According to RPBE, diffusion of the interstitial F along the coincidence interface of RuAl(110) with Ti-terminated TiN(111) (matched at 13:21 surface cells, rotated by 11.3°, TiN strained by 1.7% and -1.2%) (remark: the same calculation in r2SCAN missed its lab check; an idealized interface) has a segregation energy from the same defect in bulk RuAl (negative if bound) of -2.95 eV.